Simulation summary

| compound | theory | shortest As-O bond in the coordination sphere of the central atom [angstrom] | largest As-O separation between central As and a ligand O [angstrom] | IAO partial charge of the central As atom [e] | net atomic charge of the central arsenic atom by Bader partitioning [e] |
|---|---|---|---|---|---|
| gaseous As(OMe)3 | PBE0-D3(BJ) | 1.757 | 1.790 | 1.25 | 1.81 |